DFT results

Formula, System, Functional, Remark, Result
P substituting for Al at the Σ3 (112)[1-10] symmetric tilt grain boundary in CsCl-type NiAl, 2.49 solute atoms per nm², r²SCAN + Landauer transport, this method missed its lab check on pure metals' clean boundaries; may not be converged, added area-specific resistance vs. the undoped boundary 0.134 fΩ m²; RA product 0.425 fΩ m²; average probability of electron reflection 30.8 %; areal Landauer conductance 0.7245 ×10¹⁵ S/m²
Mn at the Σ3 (111)[1-10] symmetric tilt grain boundary in bcc Mo, "replacing Mo, 1.45 solute atoms per nm²", r²SCAN + Landauer transport, this method missed its lab check on pure metals' clean boundaries; what a magnetic solute adds depends strongly on the functional; the functionals differ on the solute's moment; may not be converged, added area-specific resistance vs. the undoped boundary 0.009 fΩ m²; RA product 0.795 fΩ m²; average probability of electron reflection 49.0 %; areal Landauer conductance 0.6167 ×10¹⁵ S/m²
hcp Ru (10-13)[1-210] symmetrical tilt grain boundary containing N, "solute in interstitial positions, 2.25 per nm² of boundary area", LAK + Landauer transport, the same calculation in r2SCAN missed its lab check on pure metals' clean boundaries; may not be converged, added area-specific resistance vs. the undoped boundary 0.076 fΩ m²; RA product 0.394 fΩ m²; average probability of electron reflection 41.0 %; areal Landauer conductance 1.041 ×10¹⁵ S/m²
Al at the Σ5 (310)[001] symmetric tilt grain boundary in fcc Cu, "substituting for Cu, 2.47 solute atoms per nm²", LAK + Landauer transport, the same calculation in r2SCAN missed its lab check on pure metals' clean boundaries; the functionals differ widely on the added resistance; may not be converged, added area-specific resistance vs. the undoped boundary 0.005 fΩ m²; RA product 0.162 fΩ m²; average probability of electron reflection 15.6 %; areal Landauer conductance 0.9640 ×10¹⁵ S/m²
Σ5 (210)[001] symmetric tilt GB in CsCl-type RuAl with S on Ru sites, areal solute density 0.84 atoms/nm², PBEsol + Landauer transport, the same calculation in r2SCAN missed its lab check on pure metals' clean boundaries; may not be converged, added area-specific resistance vs. the undoped boundary 0.17 fΩ m²; RA product 1.87 fΩ m²; average probability of electron reflection 71.4 %; areal Landauer conductance 0.3819 ×10¹⁵ S/m²
"O_i at the asymmetric Σ27 GB of fcc Rh, (1 -4 1)/(-11 -4 5), θ = 35.4°", "site ranked 3 of 146 by stability with a machine-learned interatomic potential (1 = most stable), 1.09 solute atoms/nm²", r²SCAN + Landauer transport, this method missed its lab check on pure metals' clean boundaries, added area-specific resistance vs. the undoped boundary 0.019 fΩ m²; RA product 0.464 fΩ m²; ⟨R⟩ for electrons impinging from the (1 -4 1) grain 52.4 %; ⟨R⟩ for electrons impinging from the (-11 -4 5) grain 52.0 %; areal Landauer conductance 1.125 ×10¹⁵ S/m²
Al substituting for Sc at the asymmetric 35.4° grain boundary (1 -4 1)/(-11 -4 5) (Σ27) in L12 Al3Sc, "areal antisite concentration of 3.76 nm⁻², lowest-energy geometry obtained", r²SCAN + Landauer transport, this method missed its lab check on pure metals' clean boundaries; includes any change in the boundary's own structure, added area-specific resistance vs. the undoped boundary -0.023 fΩ m²
interstitial H at the Σ11 (113)[1-10] symmetric tilt grain boundary in fluorite CoSi2, 1.07 solute atoms per nm², LAK + Landauer transport, the same calculation in r2SCAN missed its lab check on pure metals' clean boundaries, added area-specific resistance vs. the undoped boundary 0.22 fΩ m²; RA product 2.27 fΩ m²; average probability of electron reflection 64.3 %; areal Landauer conductance 0.2836 ×10¹⁵ S/m²
interstitial O at the 31° (-5 -3 4)/(-3 2 1) asymmetric grain boundary in θ-CuAl2, "site ranked 63 of 88 by stability with a machine-learned interatomic potential (1 = most stable), 0.91 solute atoms/nm²", PBEsol + Landauer transport, the same calculation in r2SCAN missed its lab check on pure metals' clean boundaries, added area-specific resistance vs. the undoped boundary 0.113 fΩ m²; RA product 1.05 fΩ m²; ⟨R⟩ for electrons impinging from the (-5 -3 4) grain 51.4 %; ⟨R⟩ for electrons impinging from the (-3 2 1) grain 49.8 %; areal Landauer conductance 0.4840 ×10¹⁵ S/m²
"Si at the Σ11 STGB (boundary plane (113), tilt axis [1-10]) in fcc Ir", "replacing Ir, 8.16 solute atoms per nm²", LAK + Landauer transport, the same calculation in r2SCAN missed its lab check on pure metals' clean boundaries; the solute changed the boundary's structure; may not be converged, added area-specific resistance vs. the undoped boundary 0.472 fΩ m²; RA product 0.770 fΩ m²; average probability of electron reflection 60.7 %; areal Landauer conductance 0.7882 ×10¹⁵ S/m²
(111) twin grain boundary in MnP-type NiSi decorated with interstitial H atoms, areal solute density 2.63 atoms/nm², r²SCAN + Landauer transport, this method missed its lab check on pure metals' clean boundaries; may not be converged, added area-specific resistance vs. the undoped boundary 0.090 fΩ m²; RA product 1.65 fΩ m²; average probability of electron reflection 50.2 %; areal Landauer conductance 0.3047 ×10¹⁵ S/m²
interstitial carbon in the asymmetric Σ75 52.2° grain boundary (3 -4 0)/(2 -11 10) of body-centred cubic tungsten, "site ranked 96 of 135 by stability with a machine-learned interatomic potential (1 = most stable), 0.66 solute atoms/nm²", r²SCAN + Landauer transport, this method missed its lab check on pure metals' clean boundaries, added area-specific resistance vs. the undoped boundary 0.008 fΩ m²; RA product 1.63 fΩ m²; ⟨R⟩ for electrons impinging from the (3 -4 0) grain 56.9 %; ⟨R⟩ for electrons impinging from the (2 -11 10) grain 57.3 %; areal Landauer conductance 0.3496 ×10¹⁵ S/m²
Al-for-Ti substitution at the (011) twin boundary of C54-TiSi2, "3.53 at./nm² of solute, a < b < c", LAK + Landauer transport, the same calculation in r2SCAN missed its lab check on pure metals' clean boundaries; may not be converged, added area-specific resistance vs. the undoped boundary 1.11 fΩ m²; RA product 1.93 fΩ m²; average probability of electron reflection 54.3 %; areal Landauer conductance 0.2816 ×10¹⁵ S/m²